Crystal	Functional	Remark	Result
GaSb0.125As0.875/Ga0.8125Al0.1875As on GaAs(001)	HSE06 with spin–orbit coupling	-	conduction-band edge of Ga0.8125Al0.1875As above that of GaSb0.125As0.875 0.154 eV; valence-band edge of GaSb0.125As0.875 above that of Ga0.8125Al0.1875As 0.323 eV; calculated energy gap of GaSb0.125As0.875 1.06 eV; calculated energy gap of Ga0.8125Al0.1875As 1.53 eV
Al0.1875Ga0.8125As0.1875P0.8125/GaP0.25As0.75 on AlP(110)	HSE06 with spin–orbit coupling	-	conduction-band edge of GaP0.25As0.75 above that of Al0.1875Ga0.8125As0.1875P0.8125 -0.0520 eV; valence-band edge of Al0.1875Ga0.8125As0.1875P0.8125 above that of GaP0.25As0.75 -0.549 eV; calculated energy gap of Al0.1875Ga0.8125As0.1875P0.8125 2.10 eV; calculated energy gap of GaP0.25As0.75 1.50 eV
InAs0.625P0.375/In0.875Ga0.125As on In0.875Ga0.125As(001)	HSE06 with spin–orbit coupling	-	conduction-band edge of In0.875Ga0.125As above that of InAs0.625P0.375 -0.174 eV; valence-band edge of InAs0.625P0.375 above that of In0.875Ga0.125As -0.130 eV; calculated energy gap of InAs0.625P0.375 0.644 eV; calculated energy gap of In0.875Ga0.125As 0.341 eV
In0.5Ga0.5Sb/In0.0625Al0.5Ga0.4375Sb on In0.25Al0.75Sb(001)	HSE06 with spin–orbit coupling	-	conduction-band edge of In0.0625Al0.5Ga0.4375Sb above that of In0.5Ga0.5Sb 0.491 eV; valence-band edge of In0.5Ga0.5Sb above that of In0.0625Al0.5Ga0.4375Sb 0.219 eV; calculated energy gap of In0.5Ga0.5Sb 0.271 eV; calculated energy gap of In0.0625Al0.5Ga0.4375Sb 0.981 eV
ZnTe0.375Se0.625/CdS0.6875Se0.1875Te0.125 on InP(001)	HSE06 with spin–orbit coupling	-	conduction-band edge of CdS0.6875Se0.1875Te0.125 above that of ZnTe0.375Se0.625 -0.844 eV; valence-band edge of ZnTe0.375Se0.625 above that of CdS0.6875Se0.1875Te0.125 0.524 eV; calculated energy gap of ZnTe0.375Se0.625 1.84 eV; calculated energy gap of CdS0.6875Se0.1875Te0.125 1.52 eV
GaP0.3125As0.6875/Ga0.4375Al0.5625P on GaP(110)	HSE06 with spin–orbit coupling	-	conduction-band edge of Ga0.4375Al0.5625P above that of GaP0.3125As0.6875 -0.143 eV; valence-band edge of GaP0.3125As0.6875 above that of Ga0.4375Al0.5625P 0.900 eV; calculated energy gap of GaP0.3125As0.6875 1.44 eV; calculated energy gap of Ga0.4375Al0.5625P 2.20 eV
LaSc0.75Al0.25O3/Ba0.5Ca0.5Zr0.25Hf0.75O3 on SrZr0.75Sn0.25O3(001)	a dielectric-dependent hybrid with spin–orbit coupling	this method failed a lab check: barrier for electrons	conduction-band edge of Ba0.5Ca0.5Zr0.25Hf0.75O3 above that of LaSc0.75Al0.25O3 -0.833 eV
InSb0.0625P0.9375/Al0.3125In0.6875As on In0.75Al0.25As(001)	HSE06 with spin–orbit coupling	-	conduction-band edge of Al0.3125In0.6875As above that of InSb0.0625P0.9375 0.00555 eV; valence-band edge of InSb0.0625P0.9375 above that of Al0.3125In0.6875As -0.104 eV; calculated energy gap of InSb0.0625P0.9375 1.04 eV; calculated energy gap of Al0.3125In0.6875As 0.938 eV
β-Ga2O3/β-AlIn0.5Ga0.5O3 on β-In0.25Ga1.75O3(001)	a dielectric-dependent hybrid with spin–orbit coupling	-	conduction-band edge of β-AlIn0.5Ga0.5O3 above that of β-Ga2O3 0.235 eV; calculated energy gap of β-Ga2O3 4.80 eV; calculated energy gap of β-AlIn0.5Ga0.5O3 5.10 eV
In0.6875Al0.3125As0.8125P0.1875/Ga0.3125In0.6875As on InP(001)	HSE06 with spin–orbit coupling	-	conduction-band edge of Ga0.3125In0.6875As above that of In0.6875Al0.3125As0.8125P0.1875 -0.456 eV; valence-band edge of In0.6875Al0.3125As0.8125P0.1875 above that of Ga0.3125In0.6875As -0.239 eV; calculated energy gap of In0.6875Al0.3125As0.8125P0.1875 1.17 eV; calculated energy gap of Ga0.3125In0.6875As 0.477 eV
indium phosphide/Al0.3125In0.6875P on AlP0.5625Sb0.4375(110)	HSE06 with spin–orbit coupling	-	conduction-band edge of Al0.3125In0.6875P above that of InP 0.361 eV; valence-band edge of InP above that of Al0.3125In0.6875P 0.268 eV; calculated energy gap of InP 1.43 eV; calculated energy gap of Al0.3125In0.6875P 2.06 eV
AgTa0.25Nb0.75O3/PbHfO3 on NdScO3(001)	a dielectric-dependent hybrid with spin–orbit coupling	this method failed a lab check: barrier for electrons	conduction-band edge of PbHfO3 above that of AgTa0.25Nb0.75O3 0.784 eV
Ge0.90625Si0.09375/Zn0.6875Hg0.3125S on Ge(110)	HSE06 with spin–orbit coupling	this method failed a lab check: barrier for electrons	conduction-band edge of Zn0.6875Hg0.3125S above that of Ge0.90625Si0.09375 -0.434 eV
In0.1875Ga0.8125As0.5625Sb0.4375/In0.875Al0.125As0.1875P0.8125 on InP(001)	HSE06 with spin–orbit coupling	-	conduction-band edge of In0.875Al0.125As0.1875P0.8125 above that of In0.1875Ga0.8125As0.5625Sb0.4375 0.0550 eV; valence-band edge of In0.1875Ga0.8125As0.5625Sb0.4375 above that of In0.875Al0.125As0.1875P0.8125 0.776 eV; calculated energy gap of In0.1875Ga0.8125As0.5625Sb0.4375 0.576 eV; calculated energy gap of In0.875Al0.125As0.1875P0.8125 1.41 eV
In0.3125Al0.3125Ga0.375As0.3125Sb0.6875/Al0.125In0.875As on InAs(110)	HSE06 with spin–orbit coupling	-	conduction-band edge of Al0.125In0.875As above that of In0.3125Al0.3125Ga0.375As0.3125Sb0.6875 -0.705 eV; valence-band edge of In0.3125Al0.3125Ga0.375As0.3125Sb0.6875 above that of Al0.125In0.875As 0.429 eV; calculated energy gap of In0.3125Al0.3125Ga0.375As0.3125Sb0.6875 0.732 eV; calculated energy gap of Al0.125In0.875As 0.457 eV
Ga0.5625Al0.4375P/GaP0.5625As0.4375 on AlAs0.125P0.875(001)	HSE06 with spin–orbit coupling	-	conduction-band edge of GaP0.5625As0.4375 above that of Ga0.5625Al0.4375P 0.346 eV; valence-band edge of Ga0.5625Al0.4375P above that of GaP0.5625As0.4375 -0.533 eV; calculated energy gap of Ga0.5625Al0.4375P 2.15 eV; calculated energy gap of GaP0.5625As0.4375 1.96 eV
GaSb0.375As0.625/AlSb0.375As0.625 on InP(110)	HSE06 with spin–orbit coupling	-	conduction-band edge of AlSb0.375As0.625 above that of GaSb0.375As0.625 0.512 eV; valence-band edge of GaSb0.375As0.625 above that of AlSb0.375As0.625 0.467 eV; calculated energy gap of GaSb0.375As0.625 0.589 eV; calculated energy gap of AlSb0.375As0.625 1.57 eV
silicon/Ge0.40625Si0.59375 on Si0.625Ge0.375(001)	HSE06 with spin–orbit coupling	-	conduction-band edge of Ge0.40625Si0.59375 above that of Si 0.348 eV; valence-band edge of Si above that of Ge0.40625Si0.59375 -0.239 eV; calculated energy gap of Si 0.875 eV; calculated energy gap of Ge0.40625Si0.59375 0.984 eV
Ag0.5K0.5NbO3/potassium niobate on KTa0.5Sb0.5O3(001)	a dielectric-dependent hybrid with spin–orbit coupling	this method failed a lab check: barrier for electrons	conduction-band edge of KNbO3 above that of Ag0.5K0.5NbO3 -0.0595 eV
β-Ga1.75In0.25O3/β-AlGa0.5In0.5O3 on β-Al0.5In0.5GaO3(010)	a dielectric-dependent hybrid with spin–orbit coupling	-	conduction-band edge of β-AlGa0.5In0.5O3 above that of β-Ga1.75In0.25O3 0.326 eV; calculated energy gap of β-Ga1.75In0.25O3 4.71 eV; calculated energy gap of β-AlGa0.5In0.5O3 5.07 eV
Ba0.5Sr0.5Sn0.5Ti0.5O3/barium titanate on SrZrO3(001)	a dielectric-dependent hybrid with spin–orbit coupling	this method failed a lab check: barrier for electrons	conduction-band edge of BaTiO3 above that of Ba0.5Sr0.5Sn0.5Ti0.5O3 -1.32 eV
InAs0.5P0.5/In0.4375Al0.4375Ga0.125As0.875P0.125 on InP(001)	HSE06 with spin–orbit coupling	-	conduction-band edge of In0.4375Al0.4375Ga0.125As0.875P0.125 above that of InAs0.5P0.5 0.427 eV; valence-band edge of InAs0.5P0.5 above that of In0.4375Al0.4375Ga0.125As0.875P0.125 0.125 eV; calculated energy gap of InAs0.5P0.5 0.834 eV; calculated energy gap of In0.4375Al0.4375Ga0.125As0.875P0.125 1.39 eV
Ga0.625Al0.375N/gallium nitride on GaN(0001)	HSE06 with spin–orbit coupling	-	conduction-band edge of GaN above that of Ga0.625Al0.375N -0.422 eV; calculated energy gap of Ga0.625Al0.375N 3.88 eV; calculated energy gap of GaN 3.22 eV
β-AlGaO3/β-Al1.25In0.25Ga0.5O3 on β-Ga2O3(010)	a dielectric-dependent hybrid with spin–orbit coupling	-	conduction-band edge of β-Al1.25In0.25Ga0.5O3 above that of β-AlGaO3 -0.315 eV; calculated energy gap of β-AlGaO3 6.12 eV; calculated energy gap of β-Al1.25In0.25Ga0.5O3 5.92 eV